First-principles data

GGA-PBEsol predicts that Pb2FeBiO6 (C2/m) (remark: not the ground state) has a lowest optical phonon at the zone centre (negative if imaginary) of 14.30 cm⁻¹.
r²SCAN gives the Co_{Ni} defect in LaSc2Ni (P4/mmm) (on 1 of 8 sublattice sites) a lattice constant a of 3.258 Å, a lattice constant c of 8.589 Å, a mean distance from the doped site to its 8 nearest neighbours of 2.719 Å and a change in volume per atom of -0.285 %.
optB88-vdW predicts that the neutral Mg_{Ge} defect (site 1 of 3) in Sr2MgPd3Ge4 (P-4m2) (30-atom simulation cell) has a density of states within about 0.4 eV of the Fermi level of 0.469 states/eV per atom.
r²SCAN+SOC predicts that Ti2Rh (I4/mmm) has a density of states within about 0.4 eV of the Fermi level of 0.559 states/eV per atom.
optB88-vdW gives the Y_{La} defect in LaPt2Ag3 (P6/mmm) (on 1 of 6 sublattice sites) (remark: doubtful: it includes the strain energy of another functional's geometry) a substitution energy of 0.4 eV.
GGA-PBEsol predicts that BeAg2SiTe4 (I-4) has an onset of strong absorption (10 per μm) of 1.588 eV, a reflectance at 589 nm of 32.46 %, a refractive index at 589 nm of 3.258, an extinction coefficient at 589 nm of 1.080, a refractive index at 193 nm of 1.492 and an extinction coefficient at 193 nm of 2.081.
r²SCAN50 predicts that the neutral Si_{i} defect in ordered Sn0.5Ge0.0625Si0.4375 (P-4) (32-atom simulation cell) has a computed widest gap near the Fermi level of 1.790 eV and a computed gap between filled and empty levels of 1.790 eV.
HSE06 predicts that a slab model of the (010) surface of ReFeP (approximately 8 Å thick) (remark: doubtful) has a work function of 4.8 eV.
GGA-PBEsol gives a neutral Sc vacancy in Sc2CoGa (P4/mmm) (32-atom cell) a density of states within about 0.4 eV of the Fermi level of 0.606 states/eV per atom, a spin polarisation near the Fermi level of 4.15 %, a net spin moment of the cell of 3.069 μB and a largest spin moment on one atom of 0.543 μB.
MACE-MPA-0 (machine-learned potential) predicts that the Fe_{Sn} defect (next to 3 S, 2 Se and 1 Te) in Sn4S3Se2Te3 (Cm) (on 1 of 8 sublattice sites) has a substitution energy of -0.2 eV.
HSE12 gives ordered Sn0.25Si0.75 (P3m1) a density of states within about 0.4 eV of the Fermi level of 0.036 states/eV per atom.
PET-OMat-S (machine-learned potential) predicts that a neutral Al vacancy (6-fold site) in Mg2InAl3O8 (C2/m) (28-atom cell, from the pure elements) has a formation energy of 11.3 eV.
HSE06 gives the neutral Bi_{i} defect in Sr2AuBiO6 (C2/m) (pure-element reservoirs, 50-atom supercell) a formation energy of 2.1 eV.
LDA gives the neutral Cr_{V} defect (next to 4 Cr, 1 Mn and 9 V) in V4CrMn (P4/mmm) (24-atom simulation cell) a density of states within about 0.4 eV of the Fermi level of 0.844 states/eV per atom.
optB88-vdW predicts that ordered Hf0.5Ti0.5N (P6_3/mmc) (remark: doubtful: it includes the strain energy of another functional's geometry) has a formation energy of -2.0 eV/atom.
GGA-PBEsol gives Ta2RhC (R-3m) a density of states within about 0.4 eV of the Fermi level of 0.544 states/eV per atom.
HSE06 gives CrRu5 (Cm) a computed band gap of 0.0 eV.
r²SCAN gives the Co_{Ni} defect (next to 8 Ni and 4 Pt) in FePt3Ni12 (Fmmm) (on 1 of 24 sublattice sites) a lattice constant a of 7.208 Å, a lattice constant b of 7.212 Å, a lattice constant c of 14.38 Å, a mean distance from the doped site to its 12 nearest neighbours of 2.561 Å and a change in volume per atom of 0.088 %.
r²SCAN gives a sheet of ScSbSe3 an electron affinity of 4.6 eV.
HISS gives the (100) face of V5GaAl2 (I4/mmm) (film thickness 3.7 Å) a computed band gap of 0.0 eV.
GGA-PBEsol gives LaMn6Sn4Ge2 (P6/mmm) a bulk modulus of 130 GPa.
MACE-MPA-0 (machine-learned potential) predicts that Au3O2 (R-3m) has a volume of 17 Å³/atom.
GGA-PBEsol gives V8CdIr7 (I4mm) (intermediate pair) a density of states within about 0.4 eV of the Fermi level of 0.958 states/eV per atom.
HSE06 predicts that Pt7Sn3 (C2/m) has a density of states within about 0.2 eV of the Fermi level of 0.192 states/eV per atom.